First-principles data

Task: estimate the r2SCAN result for tetragonal Hg2CdTe3 (I-4m2).
Answer: lattice constant a 4.658 Å, c-axis lattice parameter 19.60 Å, density 6.999 g/cm^3, mean nearest-neighbour (NN) spacing 2.842 Å and shortest nearest-neighbor distance 2.840 Å

Task: estimate the PBEsol result for rhombohedral PtCo2V (R-3m) (remark: doubtful).
Answer: lattice constant a 5.197 Å and c-axis lattice parameter 18.45 Å

Task: estimate the r2SCAN result for I substituting for Te (site 3 of 4) in Cd2ZnSeTe2 (P3m1) (1 in 16).
Answer: lattice constant a 4.435 Å, c-axis lattice parameter 21.98 Å, average bond length at the dopant site (4 nearest neighbors) 3.036 Å and atomic volume change ΔΩ/Ω_0 1.139 %

Task: estimate the r2SCAN result for a lithium dopant on a copper site in rhombohedral CuCo7Nb3Ti (R3m) (1 in every 4 substituted).
Answer: lattice constant a 4.739 Å, c-axis lattice parameter 22.93 Å, average bond length at the dopant site (6 nearest neighbors) 2.355 Å and atomic volume change ΔΩ/Ω_0 -0.193 %

Q: What does r2SCAN give for triclinic AlIn5As4Sb2 (P1)?
A: The lattice constant a is 4.379 Å, the b-axis lattice constant is 7.188 Å and the c-axis lattice parameter is 11.52 Å.

Task: estimate the r2SCAN result for cubic Cu3MoTe4 (P-43m).
Answer: lattice constant a 5.893 Å

Task: estimate the r2SCAN result for In substituting for Mg (12-fold site) in Mg2Rh (P-62m) (1 in 18).
Answer: lattice constant a 7.475 Å, c-axis lattice parameter 3.143 Å, average bond length at the dopant site (12 nearest neighbors) 2.931 Å and atomic volume change ΔΩ/Ω_0 0.752 %

Task: estimate the r2SCAN result for Al substituting for Zn (site 5 of 7) in CdZn7Te8 (P3m1) (1 in 21).
Answer: lattice constant a 4.370 Å, c-axis lattice parameter 28.64 Å, average bond length at the dopant site (4 nearest neighbors) 2.674 Å and atomic volume change ΔΩ/Ω_0 0.759 %

Task: estimate the r2SCAN result for a potassium dopant on a barium site (5-fold site) in monoclinic Ba2OFAt (C2/m) (1 in every 12 substituted).
Answer: lattice constant a 14.35 Å, b-axis lattice constant 4.421 Å, c-axis lattice parameter 10.77 Å, average bond length at the dopant site (5 nearest neighbors) 2.675 Å and atomic volume change ΔΩ/Ω_0 0.054 %

Q: What does r2SCAN give for hexagonal Al3FeLa3Si2 (P-62m)?
A: The lattice constant a is 7.146 Å, the c-axis lattice parameter is 4.407 Å, the density is 5.195 g/cm^3, the mean nearest-neighbour (NN) spacing is 2.793 Å and the shortest nearest-neighbor distance is 2.713 Å.

Task: estimate the PBEsol result for a tin dopant on a bismuth site (11-fold site) in trigonal Bi2In3AgAu4 (P3m1) (1 in every 6 substituted).
Answer: lattice constant a 4.459 Å, c-axis lattice parameter 13.61 Å, average bond length at the dopant site (11 nearest neighbors) 3.104 Å and atomic volume change ΔΩ/Ω_0 -0.953 %

Q: What does r2SCAN give for Hf2Zr2O (P4/mmm)?
A: The lattice constant a is 4.560 Å and the c-axis lattice parameter is 4.443 Å.

Q: What does r2SCAN give for Mo substituting for V in Sc2VRh5B2 (P4/mbm) (1 in 4)?
A: The lattice constant a is 9.311 Å, the c-axis lattice parameter is 3.077 Å, the average bond length at the dopant site (8 nearest neighbors) is 2.638 Å and the atomic volume change ΔΩ/Ω_0 is 0.650 %.

Q: What does r²SCAN+D3(BJ) give for a bromine dopant on a selenium site in trigonal Zr3S4Se2 (P-3m1) (1 in every 14 substituted)?
A: The lattice constant a is 3.704 Å, the c-axis lattice parameter is 17.91 Å, the average bond length at the dopant site (3 nearest neighbors) is 2.835 Å and the atomic volume change ΔΩ/Ω_0 is -0.016 %.

Task: estimate the r2SCAN result for Ca2Pt4NiGe3 (P-4m2).
Answer: lattice constant a 4.103 Å and c-axis lattice parameter 10.68 Å

Task: estimate the r2SCAN result for Cu substituting for Zn in AgZnBi (C2/m) (1 in 8).
Answer: lattice constant a 8.007 Å, b-axis lattice constant 4.604 Å, c-axis lattice parameter 8.043 Å, average bond length at the dopant site (8 nearest neighbors) 2.745 Å and atomic volume change ΔΩ/Ω_0 -0.565 %